Computed values

At the PBEsol level, Si: silicon with 3 N and 1 Si added, in charge state +1, structure 004d60 shows an E_rel (start = 0) of -0.89 eV.